First-principles data

At the transition-state theory with Eckart tunneling on r2SCAN-D4//ωB97X-D3(BJ) level, the gas-phase ligand exchange Si(CH3)3(N(CH3)2) + SiH2Cl2 → SiCl(CH3)3 + SiH2ClN(CH3)2 (remark: not checked against measurements) shows a decadic logarithm of the reaction rate constant in cm³ per molecule per second at 100 °C in the high-pressure limit of -28.8, a decadic logarithm of the reaction rate constant in cm³ per molecule per second at 200 °C in the high-pressure limit of -26.2, a decadic logarithm of the reaction rate constant in cm³ per molecule per second at 300 °C in the high-pressure limit of -24.6 and a decadic logarithm of the reaction rate constant in cm³ per molecule per second at 400 °C in the high-pressure limit of -23.3.

According to transition-state theory with Eckart tunneling on PW6B95-D3(BJ)//ωB97X-D3(BJ), the protolytic elimination of CH4 from SiCl(CH3)3 + N2H4 to form SiCl(CH3)2(NHNH2) in the gas phase (remark: the same calculation in ωB97M-V missed its lab check on rates) has a decadic logarithm of the reaction rate constant in cm³ per molecule per second at 100 °C in the high-pressure limit of -44.4, a decadic logarithm of the reaction rate constant in cm³ per molecule per second at 200 °C in the high-pressure limit of -38.2, a decadic logarithm of the reaction rate constant in cm³ per molecule per second at 300 °C in the high-pressure limit of -34.1 and a decadic logarithm of the reaction rate constant in cm³ per molecule per second at 400 °C in the high-pressure limit of -31.2.

At the transition-state theory with Eckart tunneling on PBE0-D3(BJ)//ωB97X-D3(BJ) level, the gas-phase protolysis Ni(CH2CHCH2)Cp + N2H4 → Ni(NH2NH)Cp + CH3CHCH2 (remark: the same calculation in ωB97M-V missed its lab check on rates) shows a decadic logarithm of the reaction rate constant in cm³ per molecule per second at 100 °C in the high-pressure limit of -22.4, a decadic logarithm of the reaction rate constant in cm³ per molecule per second at 200 °C in the high-pressure limit of -20.7, a decadic logarithm of the reaction rate constant in cm³ per molecule per second at 300 °C in the high-pressure limit of -19.6 and a decadic logarithm of the reaction rate constant in cm³ per molecule per second at 400 °C in the high-pressure limit of -18.7.

At the transition-state theory with Eckart tunneling on PBE0-D3(BJ)//ωB97X-D3(BJ) level, the gas-phase reaction between RuO4 and H2 yielding the addition product RuH(O)3(OH) (remark: not checked against measurements; may be far slower at low pressure) shows a decadic logarithm of the reaction rate constant in cm³ per molecule per second at 100 °C in the high-pressure limit of -40.5, a decadic logarithm of the reaction rate constant in cm³ per molecule per second at 200 °C in the high-pressure limit of -35.5, a decadic logarithm of the reaction rate constant in cm³ per molecule per second at 300 °C in the high-pressure limit of -31.5 and a decadic logarithm of the reaction rate constant in cm³ per molecule per second at 400 °C in the high-pressure limit of -28.6.

According to transition-state theory with Eckart tunneling on ωB97M-V//ωB97X-D3(BJ), the gas-phase abstraction Ru(C2H5)Cp(CO)2 + H → Ru(C2H4)Cp(CO)2 + H2 (remark: not checked against measurements) has a decadic logarithm of the reaction rate constant in cm³ per molecule per second at 100 °C in the high-pressure limit of -13.8, a decadic logarithm of the reaction rate constant in cm³ per molecule per second at 200 °C in the high-pressure limit of -13.2, a decadic logarithm of the reaction rate constant in cm³ per molecule per second at 300 °C in the high-pressure limit of -12.8 and a decadic logarithm of the reaction rate constant in cm³ per molecule per second at 400 °C in the high-pressure limit of -12.4.

At the transition-state theory with Eckart tunneling on ωB97M-V//ωB97X-D3(BJ) level, gas-phase silyl group transfer between PtCl2(CO)2 and Si2H6 producing Pt(SiH3)Cl(CO)2 and SiH3Cl (remark: not checked against measurements; a far lower saddle may exist) shows a decadic logarithm of the reaction rate constant in cm³ per molecule per second at 100 °C in the high-pressure limit of -30.2, a decadic logarithm of the reaction rate constant in cm³ per molecule per second at 200 °C in the high-pressure limit of -26.9, a decadic logarithm of the reaction rate constant in cm³ per molecule per second at 300 °C in the high-pressure limit of -24.7 and a decadic logarithm of the reaction rate constant in cm³ per molecule per second at 400 °C in the high-pressure limit of -23.2.

At the transition-state theory with Eckart tunneling on CCSD(T)//ωB97X-D3(BJ) level, gas-phase silyl group transfer between CuCl and SiH4 producing Cu(SiH3) and HCl (remark: not checked against measurements; its basis overbinds saddles with such heavy atoms, so the barrier is probably too low) shows a decadic logarithm of the reaction rate constant in cm³ per molecule per second at 100 °C in the high-pressure limit of -23.3, a decadic logarithm of the reaction rate constant in cm³ per molecule per second at 200 °C in the high-pressure limit of -20.8, a decadic logarithm of the reaction rate constant in cm³ per molecule per second at 300 °C in the high-pressure limit of -19.2 and a decadic logarithm of the reaction rate constant in cm³ per molecule per second at 400 °C in the high-pressure limit of -18.0.

At the transition-state theory with Eckart tunneling on r2SCAN-D4//ωB97X-D3(BJ) level, the protolytic elimination of HCl from SiCl(CH3)3 + N2H4 to form Si(CH3)3(NHNH2) in the gas phase (remark: the same calculation in ωB97M-V missed its lab check on rates) shows a decadic logarithm of the reaction rate constant in cm³ per molecule per second at 100 °C in the high-pressure limit of -24.3, a decadic logarithm of the reaction rate constant in cm³ per molecule per second at 200 °C in the high-pressure limit of -22.3, a decadic logarithm of the reaction rate constant in cm³ per molecule per second at 300 °C in the high-pressure limit of -20.9 and a decadic logarithm of the reaction rate constant in cm³ per molecule per second at 400 °C in the high-pressure limit of -20.0.

At the transition-state theory with Eckart tunneling on ωB97M-V//ωB97X-D3(BJ) level, the gas-phase formation of MoCl3I and SiH2ClI from MoCl4 and SiH2I2 via ligand exchange (remark: not checked against measurements) shows a decadic logarithm of the reaction rate constant in cm³ per molecule per second at 100 °C in the high-pressure limit of -24.4, a decadic logarithm of the reaction rate constant in cm³ per molecule per second at 200 °C in the high-pressure limit of -22.4, a decadic logarithm of the reaction rate constant in cm³ per molecule per second at 300 °C in the high-pressure limit of -21.1 and a decadic logarithm of the reaction rate constant in cm³ per molecule per second at 400 °C in the high-pressure limit of -20.1.

According to transition-state theory with Eckart tunneling on PBE0-D3(BJ)//ωB97X-D3(BJ), the gas-phase reaction HfI4 + SiH(OSiH3)3 → HfHI3 + SiI(OSiH3)3 (second reactant: a molecular model of a hydride; surface modeled: silica) (remark: not checked against measurements; another of the model's groups binds in the highest saddle, which may lie too low) has a decadic logarithm of the reaction rate constant in cm³ per molecule per second at 100 °C in the high-pressure limit of -23.8, a decadic logarithm of the reaction rate constant in cm³ per molecule per second at 200 °C in the high-pressure limit of -22.1, a decadic logarithm of the reaction rate constant in cm³ per molecule per second at 300 °C in the high-pressure limit of -21.1 and a decadic logarithm of the reaction rate constant in cm³ per molecule per second at 400 °C in the high-pressure limit of -20.3.

According to transition-state theory with Eckart tunneling on PW6B95-D3(BJ)//ωB97X-D3(BJ), the gas-phase oxidative addition Pt(CH3)2(CO) + HCl → PtH(CH3)2Cl(CO) (remark: the same calculation in ωB97M-V missed its lab check on rates; overstated, as the saddle lies below the reactants; may be far slower at low pressure) has a decadic logarithm of the reaction rate constant in cm³ per molecule per second at 100 °C in the high-pressure limit of -13.9, a decadic logarithm of the reaction rate constant in cm³ per molecule per second at 200 °C in the high-pressure limit of -13.7, a decadic logarithm of the reaction rate constant in cm³ per molecule per second at 300 °C in the high-pressure limit of -13.6 and a decadic logarithm of the reaction rate constant in cm³ per molecule per second at 400 °C in the high-pressure limit of -13.4.

According to transition-state theory with Eckart tunneling on CCSD(T)//ωB97X-D3(BJ), the gas-phase ligand exchange CuCl + Si2H6 → CuH + SiH3SiH2Cl (remark: not checked against measurements; its basis overbinds saddles with such heavy atoms, so the barrier is probably too low) has a decadic logarithm of the reaction rate constant in cm³ per molecule per second at 100 °C in the high-pressure limit of -14.1, a decadic logarithm of the reaction rate constant in cm³ per molecule per second at 200 °C in the high-pressure limit of -13.3, a decadic logarithm of the reaction rate constant in cm³ per molecule per second at 300 °C in the high-pressure limit of -13.0 and a decadic logarithm of the reaction rate constant in cm³ per molecule per second at 400 °C in the high-pressure limit of -12.8.

According to transition-state theory with Eckart tunneling on r2SCAN-D4//ωB97X-D3(BJ), the gas-phase formation of TaHBr4 and SiHBrCl2 from TaBr5 and SiH2Cl2 via ligand exchange (remark: not checked against measurements) has a decadic logarithm of the reaction rate constant in cm³ per molecule per second at 100 °C in the high-pressure limit of -24.8, a decadic logarithm of the reaction rate constant in cm³ per molecule per second at 200 °C in the high-pressure limit of -22.8, a decadic logarithm of the reaction rate constant in cm³ per molecule per second at 300 °C in the high-pressure limit of -21.4 and a decadic logarithm of the reaction rate constant in cm³ per molecule per second at 400 °C in the high-pressure limit of -20.5.

At the transition-state theory with Eckart tunneling on ωB97M-V//ωB97X-D3(BJ) level, the gas-phase reaction WCl5 + Si(OCH3)(OSiH3)3 → W(CH3O)Cl4 + SiCl(OSiH3)3 (second reactant: a molecular model of a methoxy group; surface modeled: silica) (remark: not checked against measurements; strong spin-orbit coupling is left out) shows a decadic logarithm of the reaction rate constant in cm³ per molecule per second at 100 °C in the high-pressure limit of -20.7, a decadic logarithm of the reaction rate constant in cm³ per molecule per second at 200 °C in the high-pressure limit of -20.0, a decadic logarithm of the reaction rate constant in cm³ per molecule per second at 300 °C in the high-pressure limit of -19.5 and a decadic logarithm of the reaction rate constant in cm³ per molecule per second at 400 °C in the high-pressure limit of -19.1.

At the transition-state theory with Eckart tunneling on CCSD(T)//ωB97X-D3(BJ) level, the gas-phase oxidative addition RhCp(CO) + CH3OH → RhH(CH3O)Cp(CO) (remark: the same calculation in ωB97M-V missed its lab check on rates; may be far slower at low pressure; its basis overbinds saddles with such heavy atoms, so the barrier is probably too low) shows a decadic logarithm of the reaction rate constant in cm³ per molecule per second at 100 °C in the high-pressure limit of -14.8, a decadic logarithm of the reaction rate constant in cm³ per molecule per second at 200 °C in the high-pressure limit of -14.8, a decadic logarithm of the reaction rate constant in cm³ per molecule per second at 300 °C in the high-pressure limit of -14.8 and a decadic logarithm of the reaction rate constant in cm³ per molecule per second at 400 °C in the high-pressure limit of -14.8.

According to transition-state theory with Eckart tunneling on r2SCAN-D4//ωB97X-D3(BJ), the gas-phase formation of SiCl3I and AlClI2 from SiCl4 and AlI3 via ligand exchange (remark: not checked against measurements) has a decadic logarithm of the reaction rate constant in cm³ per molecule per second at 100 °C in the high-pressure limit of -25.8, a decadic logarithm of the reaction rate constant in cm³ per molecule per second at 200 °C in the high-pressure limit of -23.5, a decadic logarithm of the reaction rate constant in cm³ per molecule per second at 300 °C in the high-pressure limit of -22.0 and a decadic logarithm of the reaction rate constant in cm³ per molecule per second at 400 °C in the high-pressure limit of -21.0.

According to transition-state theory with Eckart tunneling on PW6B95-D3(BJ)//ωB97X-D3(BJ), the gas-phase ligand exchange WH2Cp2 + AlH3 → WH3Cp + AlH2Cp (remark: not checked against measurements; in ωB97M-V at 300 °C it's limited by the products' separation, so only an upper bound; a ground state's spin is unsure; one step's saddle wasn't found in DFT; needs a change of spin, so may be far slower; strong spin-orbit coupling is left out) has a log10 of the high-pressure-limit rate constant (cm³ molecule⁻¹ s⁻¹) for the singlet pathway at 100 °C of -40.2, a log10 of the high-pressure-limit rate constant (cm³ molecule⁻¹ s⁻¹) for the singlet pathway at 200 °C of -32.7, a log10 of the high-pressure-limit rate constant (cm³ molecule⁻¹ s⁻¹) for the singlet pathway at 300 °C of -27.8 and a log10 of the high-pressure-limit rate constant (cm³ molecule⁻¹ s⁻¹) for the singlet pathway at 400 °C of -24.3.

At the transition-state theory with Eckart tunneling on CCSD(T)//ωB97X-D3(BJ) level, gas-phase SiH4 activation by IrCl(CO)3 through oxidative addition to yield IrH(SiH3)Cl(CO)3 (remark: the same calculation in ωB97M-V missed its lab check on rates; may be far slower at low pressure; its basis overbinds saddles with such heavy atoms, so the barrier is probably too low) shows a decadic logarithm of the reaction rate constant in cm³ per molecule per second at 100 °C in the high-pressure limit of -15.5, a decadic logarithm of the reaction rate constant in cm³ per molecule per second at 200 °C in the high-pressure limit of -15.0, a decadic logarithm of the reaction rate constant in cm³ per molecule per second at 300 °C in the high-pressure limit of -14.6 and a decadic logarithm of the reaction rate constant in cm³ per molecule per second at 400 °C in the high-pressure limit of -14.3.

At the transition-state theory with Eckart tunneling on r2SCAN-D4//ωB97X-D3(BJ) level, gas-phase silyl group transfer between BCl3 and Si2Cl6 producing BCl2SiCl3 and SiCl4 (remark: not checked against measurements) shows a decadic logarithm of the reaction rate constant in cm³ per molecule per second at 100 °C in the high-pressure limit of -49.2, a decadic logarithm of the reaction rate constant in cm³ per molecule per second at 200 °C in the high-pressure limit of -42.0, a decadic logarithm of the reaction rate constant in cm³ per molecule per second at 300 °C in the high-pressure limit of -37.3 and a decadic logarithm of the reaction rate constant in cm³ per molecule per second at 400 °C in the high-pressure limit of -33.9.

At the transition-state theory with Eckart tunneling on ωB97M-V//ωB97X-D3(BJ) level, gas-phase silyl group transfer between TiCl4 and Si2Cl6 producing Ti(SiCl3)Cl3 and SiCl4 (remark: not checked against measurements) shows a decadic logarithm of the reaction rate constant in cm³ per molecule per second at 100 °C in the high-pressure limit of -46.7, a decadic logarithm of the reaction rate constant in cm³ per molecule per second at 200 °C in the high-pressure limit of -40.1, a decadic logarithm of the reaction rate constant in cm³ per molecule per second at 300 °C in the high-pressure limit of -35.7 and a decadic logarithm of the reaction rate constant in cm³ per molecule per second at 400 °C in the high-pressure limit of -32.6.

At the transition-state theory with Eckart tunneling on PBE0-D3(BJ)//ωB97X-D3(BJ) level, the gas-phase formation of SiCl2(CH3)2 and SiH2ClCH3 from SiCl(CH3)3 and SiH2Cl2 via ligand exchange (remark: not checked against measurements) shows a decadic logarithm of the reaction rate constant in cm³ per molecule per second at 100 °C in the high-pressure limit of -46.7, a decadic logarithm of the reaction rate constant in cm³ per molecule per second at 200 °C in the high-pressure limit of -40.2, a decadic logarithm of the reaction rate constant in cm³ per molecule per second at 300 °C in the high-pressure limit of -35.9 and a decadic logarithm of the reaction rate constant in cm³ per molecule per second at 400 °C in the high-pressure limit of -32.8.

At the transition-state theory with Eckart tunneling on CCSD(T)//ωB97X-D3(BJ) level, the gas-phase abstraction CuI + H → Cu + HI (remark: not checked against measurements; in ωB97M-V at 300 °C it's limited by collisions, so only an upper bound; overstated, as the saddle lies below the reactants; the pair may be trapped as a complex; its basis overbinds saddles with such heavy atoms, so the barrier is probably too low) shows a decadic logarithm of the reaction rate constant in cm³ per molecule per second at 100 °C in the high-pressure limit of -8.7, a decadic logarithm of the reaction rate constant in cm³ per molecule per second at 200 °C in the high-pressure limit of -8.6, a decadic logarithm of the reaction rate constant in cm³ per molecule per second at 300 °C in the high-pressure limit of -8.6 and a decadic logarithm of the reaction rate constant in cm³ per molecule per second at 400 °C in the high-pressure limit of -8.6.

According to transition-state theory with Eckart tunneling on r2SCAN-D4//ωB97X-D3(BJ), gas-phase H2 activation by Co(CO)3 through oxidative addition to yield CoH2(CO)3 (remark: the same calculation in ωB97M-V missed its lab check on rates; a lower saddle may exist; may be far slower at low pressure) has a decadic logarithm of the reaction rate constant in cm³ per molecule per second at 100 °C in the high-pressure limit of -14.2, a decadic logarithm of the reaction rate constant in cm³ per molecule per second at 200 °C in the high-pressure limit of -13.7, a decadic logarithm of the reaction rate constant in cm³ per molecule per second at 300 °C in the high-pressure limit of -13.3 and a decadic logarithm of the reaction rate constant in cm³ per molecule per second at 400 °C in the high-pressure limit of -13.0.

According to transition-state theory with Eckart tunneling on r2SCAN-D4//ωB97X-D3(BJ), the protolytic cleavage of a ligand from TiI4 by (CH3)2NNH2 yielding Ti(CH3N(CH3)NH)I3 and HI in the gas phase (remark: the same calculation in ωB97M-V missed its lab check on rates; overstated, as the saddle lies below the reactants) has a decadic logarithm of the reaction rate constant in cm³ per molecule per second at 100 °C in the high-pressure limit of -14.7, a decadic logarithm of the reaction rate constant in cm³ per molecule per second at 200 °C in the high-pressure limit of -14.8, a decadic logarithm of the reaction rate constant in cm³ per molecule per second at 300 °C in the high-pressure limit of -14.9 and a decadic logarithm of the reaction rate constant in cm³ per molecule per second at 400 °C in the high-pressure limit of -14.9.

At the transition-state theory with Eckart tunneling on ωB97M-V//ωB97X-D3(BJ) level, the gas-phase formation of WF5I and SiH2FI from WF6 and SiH2I2 via ligand exchange (remark: not checked against measurements) shows a decadic logarithm of the reaction rate constant in cm³ per molecule per second at 100 °C in the high-pressure limit of -33.0, a decadic logarithm of the reaction rate constant in cm³ per molecule per second at 200 °C in the high-pressure limit of -29.2, a decadic logarithm of the reaction rate constant in cm³ per molecule per second at 300 °C in the high-pressure limit of -26.7 and a decadic logarithm of the reaction rate constant in cm³ per molecule per second at 400 °C in the high-pressure limit of -24.9.

At the transition-state theory with Eckart tunneling on PBE0-D3(BJ)//ωB97X-D3(BJ) level, the protolytic elimination of HCl from BCl3 + CH3CH(CH3)OH to form BCl2OCH(CH3)2 in the gas phase (remark: the same calculation in ωB97M-V missed its lab check on rates) shows a decadic logarithm of the reaction rate constant in cm³ per molecule per second at 100 °C in the high-pressure limit of -16.2, a decadic logarithm of the reaction rate constant in cm³ per molecule per second at 200 °C in the high-pressure limit of -15.9, a decadic logarithm of the reaction rate constant in cm³ per molecule per second at 300 °C in the high-pressure limit of -15.7 and a decadic logarithm of the reaction rate constant in cm³ per molecule per second at 400 °C in the high-pressure limit of -15.5.

At the transition-state theory with Eckart tunneling on ωB97M-V//ωB97X-D3(BJ) level, the gas-phase abstraction Ru(CH2CHCHCH2)(PhEt) + H → Ru(cyclo[C(CHCH3)CHCHCHCHCH])(CH2CHCHCH2) + H2 (PhEt: ethylbenzene) (remark: not checked against measurements) shows a decadic logarithm of the reaction rate constant in cm³ per molecule per second at 100 °C in the high-pressure limit of -13.8, a decadic logarithm of the reaction rate constant in cm³ per molecule per second at 200 °C in the high-pressure limit of -13.2, a decadic logarithm of the reaction rate constant in cm³ per molecule per second at 300 °C in the high-pressure limit of -12.8 and a decadic logarithm of the reaction rate constant in cm³ per molecule per second at 400 °C in the high-pressure limit of -12.4.

At the transition-state theory with Eckart tunneling on PW6B95-D3(BJ)//ωB97X-D3(BJ) level, the gas-phase reaction Si(CH3)3(OCH3) + Si(NH2)(OSiH3)3 → Si(CH3)3(NH2) + Si(OCH3)(OSiH3)3 (second reactant: a molecular model of an amino group on oxide; surface modeled: silicon oxynitride) (remark: not checked against measurements) shows a decadic logarithm of the reaction rate constant in cm³ per molecule per second at 100 °C in the high-pressure limit of -29.8, a decadic logarithm of the reaction rate constant in cm³ per molecule per second at 200 °C in the high-pressure limit of -27.5, a decadic logarithm of the reaction rate constant in cm³ per molecule per second at 300 °C in the high-pressure limit of -25.9 and a decadic logarithm of the reaction rate constant in cm³ per molecule per second at 400 °C in the high-pressure limit of -24.8.

According to transition-state theory with Eckart tunneling on r2SCAN-D4//ωB97X-D3(BJ), the gas-phase protolysis IrCp(CO)2 + HCOOH → Ir(HCOO)(CO)2 + CpH (remark: the same calculation in ωB97M-V missed its lab check on rates; part of the path wasn't followed, so the barrier may be higher) has a decadic logarithm of the reaction rate constant in cm³ per molecule per second at 100 °C in the high-pressure limit of -23.4, a decadic logarithm of the reaction rate constant in cm³ per molecule per second at 200 °C in the high-pressure limit of -21.6, a decadic logarithm of the reaction rate constant in cm³ per molecule per second at 300 °C in the high-pressure limit of -20.4 and a decadic logarithm of the reaction rate constant in cm³ per molecule per second at 400 °C in the high-pressure limit of -19.6.

According to transition-state theory with Eckart tunneling on r2SCAN-D4//ωB97X-D3(BJ), the gas-phase formation of WHF5 and SiF(CH3)3 from WF6 and SiH(CH3)3 via ligand exchange (remark: not checked against measurements; part of the path wasn't followed, so the barrier may be higher) has a decadic logarithm of the reaction rate constant in cm³ per molecule per second at 100 °C in the high-pressure limit of -25.4, a decadic logarithm of the reaction rate constant in cm³ per molecule per second at 200 °C in the high-pressure limit of -23.1, a decadic logarithm of the reaction rate constant in cm³ per molecule per second at 300 °C in the high-pressure limit of -21.5 and a decadic logarithm of the reaction rate constant in cm³ per molecule per second at 400 °C in the high-pressure limit of -20.4.

According to transition-state theory with Eckart tunneling on r2SCAN-D4//ωB97X-D3(BJ), the gas-phase reaction HfI4 + Si(OH)(OSiH3)3 → Hf(OH)I3 + SiI(OSiH3)3 (second reactant: a molecular model of a lone silanol; surface modeled: silica) (remark: not checked against measurements; another of the model's groups binds in the highest saddle, which may lie too low) has a decadic logarithm of the reaction rate constant in cm³ per molecule per second at 100 °C in the high-pressure limit of -24.0, a decadic logarithm of the reaction rate constant in cm³ per molecule per second at 200 °C in the high-pressure limit of -22.6, a decadic logarithm of the reaction rate constant in cm³ per molecule per second at 300 °C in the high-pressure limit of -21.7 and a decadic logarithm of the reaction rate constant in cm³ per molecule per second at 400 °C in the high-pressure limit of -21.0.

According to transition-state theory with Eckart tunneling on r2SCAN-D4//ωB97X-D3(BJ), the gas-phase protolysis Al(CH3)2Cl + CH3OH → Al(CH3O)(CH3)Cl + CH4 (remark: the same calculation in ωB97M-V missed its lab check on rates; overstated, as the saddle lies below the reactants) has a decadic logarithm of the reaction rate constant in cm³ per molecule per second at 100 °C in the high-pressure limit of -9.6, a decadic logarithm of the reaction rate constant in cm³ per molecule per second at 200 °C in the high-pressure limit of -10.4, a decadic logarithm of the reaction rate constant in cm³ per molecule per second at 300 °C in the high-pressure limit of -11.0 and a decadic logarithm of the reaction rate constant in cm³ per molecule per second at 400 °C in the high-pressure limit of -11.5.